Simulation summary

According to PBE, cubic ordered Sc0.75Al0.25N (Pm-3m) has an average volume per atom of 10.9 A^3/atom.